Simulation summary

| Compound | System | Functional | Remark | Result |
|---|---|---|---|---|
| I41/amd TiO2 (anatase) as a freestanding (101) slab 6 cation layers thick | 2×1 cell, bare, 2 Sc on Ti sites and 1 O vacancy per 39 Å² cell, dopants in the outermost cation layer | r²SCAN on r²SCAN+rVV10 geometries | not checked against measurements | solution energy (taking up bixbyite Sc2O3 and giving off rutile TiO2) 0.883 eV per Sc; dopant-induced shift in the vacuum-level step ΔE_vac (dopant side minus far side) -0.65 eV |
| wurtzite AlN (10-10) slab model (space group P63mc, 6 cation layers, no substrate) | 3×2 lateral cell (92 Å²), no adsorbates, 1 substitutional Sc at Al sites, dopants in the film centre | one-shot HSE06 on r²SCAN+rVV10 orbitals and geometries | not checked against measurements | solution energy (taking up rock-salt ScN and giving off wurtzite AlN) 1.237 eV per Sc |